Crystal  Theory  Result
oxygen on the (111) face of platinum with a layer of silver just beneath the top atomic layer  BEEF-vdW (VASP, free layers: 3, k points: 12, layers: 6, spin orbit: False)  O chemisorption energy at 1/4 ML -0.94 eV; perpendicular O vibrational frequency at 1/4 ML 440 cm-1
Sn substituting for Ge in an amorphous Ni0.50(Si,Ge)0.50 contact film on Si0.5Ge0.5 (sample 2, site 1, 4 Ni and 2 Si neighbors)  HSE06 with spin–orbit coupling  E_seg (bulk → site) -0.06 eV; electron barrier height shift 0.032 eV
a-Ni0.50Si0.50/Si (contact sample 4, dopant: Ga_Si, plane 3, site 3, NN: 4 Si)  DFT-r2SCAN  ΔV on dopant incorporation 0.144 Å³; residual energy after dopant removal -0.00043 eV; absolute residual volume change after dopant removal 0.93 Å³
a Σ5(310) grain boundary in Mo with its tight atom taken out  DFT-r2SCAN  E_seg per defect -3.01 eV; specific grain-boundary energy 1.86 J/m²; grain boundary excess volume 0.267 angstrom
Al(CH3) insertion into H3Si-OCH3  CCSD(T) (PySCF, basis: cc-pV(T+d)Z)  energy change of the reaction -159.36 kJ mol⁻¹
O/Pt(111) system after a total O2 exposure of 1 L at T = 400 K  kinetic Monte Carlo on r2SCAN (VASP)  coverage of adsorbed oxygen 0.01 ML
a Σ5(310) grain boundary in Mo with S in hole 1, in a 2-fold cell  DFT-r2SCAN  E_seg per defect -2.85 eV; grain boundary excess volume 0.561 angstrom; RA 0.896 fΩ m²
O/Ti(0001) at +1% strain  HSE06 (our DFT code, free layers: 2, k points: 12, layers: 4, vacuum ang: 18)  O chemisorption energy at 1/4 ML -6.42 eV; change in work function at a coverage of 1/4 monolayer -0.33 eV
a-Ti0.50Si0.50/Si (contact sample 14, dopant: B_Si, plane 3, site 4, NN: 4 Si)  DFT-r2SCAN  ΔV on dopant incorporation -10.2 Å³; residual energy after dopant removal 0.00017 eV; absolute residual volume change after dopant removal 0.25 Å³
P substituting for Si in the amorphous Ti0.50(Si,Ge)0.50 contact film on Si0.5Ge0.5 (site 21 with 6 Ti, 1 Ge and 1 Si neighbors, wide sample 3)  DFT-r2SCAN  ΔV on dopant incorporation 1.71 Å³; residual energy after dopant removal 0.0018 eV; absolute residual volume change after dopant removal 0.029 Å³
surface oxygen on a monolayer Pt film on Ru(0001) after 3 × 10⁻⁶ Torr·s of O2 at 350 K  kinetic Monte Carlo on PET-MAD (a learned potential)  coverage of adsorbed oxygen 0.41 ML
a Σ13(510) grain boundary in W with C in hole 1  DFT-r2SCAN  grain boundary excess volume 0.334 angstrom; RA 1.402 fΩ m²
O2 on the oxygen-precovered (0001) surface of ruthenium (3/4 monolayer O)  BEEF-vdW (Quantum ESPRESSO)  ΔE‡(O2 dissociation) 0.43 eV; energy of dissociative adsorption of O2 -2.91 eV; surface work function (WF) before interaction with the incident O2 6.67 eV
a-Ti0.50Si0.50/Si (contact sample 14, dopant: S_Si, plane 2, site 1, NN: 4 Si)  r2SCAN (VASP, relaxed)  E_seg (bulk → site) -1.77 eV; electron barrier height shift 0.000 eV; ΔV on dopant incorporation -10.4 Å³
Ru (10-12) grain boundary (structure 2) with interstitial C at site 3 and substitutional C at the loose site  HSE06 (our DFT code, on a learned potential's structure, coarse mesh)  E_seg per defect -0.0500 eV; specific grain-boundary energy 1.54 J/m²
As in a void of the film (site 3, with 3 Ti, 2 Ge and 2 Si as neighbours) at a contact of amorphous Ti0.50(Si,Ge)0.50 on Si0.5Ge0.5, sample 17  HSE06 with spin–orbit coupling  E_seg (bulk → site) -0.84 eV; electron barrier height shift 0.153 eV
Se dopant occupying Si site 8 in the amorphous Ti0.50Si0.50 contact film on Si (wide sample 9, neighboring atoms: 5 Ti and 3 Si)  DFT-r2SCAN  ΔV on dopant incorporation 10.1 Å³; residual energy after dopant removal 0.32 eV; absolute residual volume change after dopant removal 3.3 Å³
S_Ge in the film at the a-Ni0.50Ge0.50/Ge interface (sample 3, site 2, neighbors: 2 Ni, 3 Ge)  r2SCAN (VASP, relaxed)  E_seg (bulk → site) -1.84 eV; electron barrier height shift -0.133 eV; ΔV on dopant incorporation -3.85 Å³
Mo Σ11(332) GB co-doped with C (interstitial site 3 plus loose substitutional site) and O (tight substitutional site)  r2SCAN (our DFT code, on a learned potential's structure, cutoff ev: 600, mesh ang: 28, transmission mesh ang: 130)  RA 1.657 fΩ m²
O/Rh(1 ML)/Ag(111)  r2SCAN (VASP)  O chemisorption energy at 1/4 ML -3.28 eV
H migration in the +1 charge state along the Si⁰–Si²⁺–O path at the Si(001)/SiO2 interface under +1.0% strain (model A, entry 30, Si–Si distance 2.39 Å, Si–O–Si angle 141°)  HSE06 (VASP, on relaxed structures, arrangements: 3)  energy after the jump minus energy before 0.130 eV
Si diffusion step along Si(0)-Si(II)-O at the Si(001)-SiO2 boundary (structure A, entry 23, 2.35 Å Si-Si bond, 139° Si-O-Si angle)  PET-MAD (a learned potential)  formation energy (reference: atom in c-Si) 4.56 eV
atom of boron migrating across linkage 29 (Si²⁺-O-Si⁴⁺, bond angle of 160 degrees) in model B of the interface between Si(001) and SiO2  HSE06 (VASP, on relaxed structures, arrangements: 3, test path: True)  diffusion barrier 0 eV
wide model 1 of the a-Ti0.50Si0.50/Si interface with Sb_Si in plane 5 (site 8, 4 Si in the first shell)  a tunnelling model on HSE06 with spin–orbit coupling  common logarithm of the specific contact resistance ρc in Ω·cm² -9.46